3R-copper indium oxide was studied in PBEsol+D3(BJ), where its computed lowest direct bandgap equals 0.858 eV.
Ti₂BiLuO₆ (No. 123) (P = 2 GPa) was studied in LDA, where its change in cell volume equals -0.973 %.
Within rSCAN, TiSnTe4 (P2/m) (remark: doubtful: it includes the strain energy of another functional's geometry) is found to have a ΔHf of -0.4 eV atom⁻¹.
Within r²SCAN, hafnium silicate (HfSiO₄) (No. 166) ((0001) plane strained biaxially by -1.5%) is found to have a computed lowest direct bandgap of 5.258 eV.